Calculated properties

La2AlInO6 (R-3), on the lattice of La2ScAlO6; HSE12s; strong-absorption edge at α = 10 × 10⁴ cm⁻¹ 6.800 eV; spectral reflectance at 589 nm 11.13 %; refractive index n (λ = 589 nm) 2.001; k (589 nm) 0.000; refractive index n (λ = 193 nm) 2.552; k (193 nm) 0.000
α-PbO2-type tin dioxide (Pbcn), -2.4% uniaxial strain along [001]; TASK; strong-absorption edge at α = 10 × 10⁴ cm⁻¹ 5.141 eV; spectral reflectance at 589 nm 9.083 %; refractive index n (λ = 589 nm) 1.863; k (589 nm) 0.000; refractive index n (λ = 193 nm) 2.078; k (193 nm) 0.315; vs measured: unstrained SnO2 (rutile, P42/mnm): refractive index = 2 (approximate)
SnPb5O8 (P-1); LAK; strong-absorption edge at α = 10 × 10⁴ cm⁻¹ 3.131 eV; spectral reflectance at 589 nm 17.63 %; refractive index n (λ = 589 nm) 2.448; k (589 nm) 0.000; refractive index n (λ = 193 nm) 1.567; k (193 nm) 1.418
As2SSe2 (C2/m); MN12-SX (remark: doubtful); strong-absorption edge at α = 10 × 10⁴ cm⁻¹ 1.702 eV
Sr$_{8}$SnPbO$_{12}$ (R-3); mBJ; strong-absorption edge at α = 10 × 10⁴ cm⁻¹ 4.003 eV; spectral reflectance at 589 nm 9.268 %; refractive index n (λ = 589 nm) 1.875; k (589 nm) 0.000; refractive index n (λ = 193 nm) 2.098; k (193 nm) 0.801
Ra$_{2}$LaOsO$_{6}$ (Fm-3m), +3% biaxial strain in the (001) plane; MS1; strong-absorption edge at α = 10 × 10⁴ cm⁻¹ 2.959 eV; spectral reflectance at 589 nm 18.19 %; refractive index n (λ = 589 nm) 2.487; k (589 nm) 0.006; refractive index n (λ = 193 nm) 2.659; k (193 nm) 1.317
tellurium disulfide (P4$_{1}$2$_{1}$2); r2SCAN; strong-absorption edge at α = 10 × 10⁴ cm⁻¹ 1.519 eV; spectral reflectance at 589 nm 41.79 %; refractive index n (λ = 589 nm) 4.132; k (589 nm) 1.435; refractive index n (λ = 193 nm) 1.119; k (193 nm) 1.446
RbKCdO$_{2}$ (I4mm), -3% biaxial strain in the (001) plane; r2SCAN; strong-absorption edge at α = 10 × 10⁴ cm⁻¹ 3.163 eV; spectral reflectance at 589 nm 11.66 %; refractive index n (λ = 589 nm) 2.037; k (589 nm) 0.005; refractive index n (λ = 193 nm) 1.224; k (193 nm) 0.539